According to DFT (PBE), TaSSe in P-6m2 has a density of states within about 0.2 eV of the Fermi energy of 0.787 states/eV per atom. According to DFT-LDA, In2Al2N3P in Pmm2 (+2.25% biaxial strain in the (001) plane) has a density of states within about 0.2 eV of the Fermi energy of 0.065 states/eV per atom. According to DFT (PBE), TaTiN in P4/nmm, no. 129 has a density of states within about 0.2 eV of the Fermi energy of 0.967 states/eV per atom. According to DFT (r2SCAN), SnWS$_{5}$ in I4mm, no. 107 has a density of states within about 0.2 eV of the Fermi energy of 0.386 states/eV per atom. According to r²SCAN+SOC, LuRu$_{3}$C in Pm-3m, no. 221 (-2.4% biaxial strain in the (110) plane) has a density of states within about 0.2 eV of the Fermi energy of 0.589 states/eV per atom. At the DFT-LDA level, NbVGa$_{6}$ in C2/m, no. 12 (+2.25% shear strain between [100] and [010]) shows a density of states within about 0.2 eV of the Fermi energy of 0.221 states/eV per atom, an E$_{strain}$ of 2.183 meV atom⁻¹ and a shear stress of 2.143 GPa. According to vdW-DF-cx, Au$_{3}$InSb in P2/m, no. 10 (-1.5% uniaxial strain along [001]) has a density of states within about 0.2 eV of the Fermi energy of 0.353 states/eV per atom. At the DFT (PBE) level, InSnO3Br in Pmmm (+0.8% biaxial strain in the (001) plane) (remark: doubtful) shows a density of states within about 0.2 eV of the Fermi energy of 0.141 states/eV per atom. At the DFT (PBEsol) level, W$_{4}$Mo$_{3}$ in Fmm2, no. 42 shows a density of states within about 0.2 eV of the Fermi energy of 0.507 states/eV per atom. At the RPBE level, HfZr$_{3}$C$_{4}$ in C2/m, no. 12 (+3% biaxial strain in the (010) plane, other dimensions held) shows a density of states within about 0.2 eV of the Fermi energy of 0.152 states/eV per atom, an E$_{strain}$ of 37.41 meV atom⁻¹ and an average in-plane stress (tensile positive) of 14.20 GPa. At the DFT (r2SCAN) level, YCd$_{3}$ in Fm-3m, no. 225 (at 3 GPa) shows a density of states within about 0.2 eV of the Fermi energy of 0.291 states/eV per atom and an average band velocity magnitude at E$_{F}$ of 9.180 10⁵ m/s. At the optB88-vdW level, Ni$_{2}$InSn in P4mm, no. 99 (at 4 GPa) shows a density of states within about 0.2 eV of the Fermi energy of 0.373 states/eV per atom and an average band velocity magnitude at E$_{F}$ of 6.250 10⁵ m/s. According to optB88-vdW, Zr$_{2}$NbN$_{3}$ in Immm, no. 71 (+2.4% biaxial strain in the (001) plane) has a density of states within about 0.2 eV of the Fermi energy of 0.379 states/eV per atom. According to DFT (PBE), CaCd$_{2}$ in Imma, no. 74 has a density of states within about 0.2 eV of the Fermi energy of 0.617 states/eV per atom. According to DFT (r2SCAN), TiTaCo6 in P4/mmm (+2.25% shear strain between [110] and [001]) has a density of states within about 0.2 eV of the Fermi energy of 0.801 states/eV per atom, an E$_{strain}$ of 3.292 meV atom⁻¹ and a shear stress of 4.109 GPa. At the PBEsol+D3(BJ) level, Se (selenium) in C2/m, no. 12 (at 1.5 GPa) (remark: doubtful) shows a density of states within about 0.2 eV of the Fermi energy of 0.143 states/eV per atom.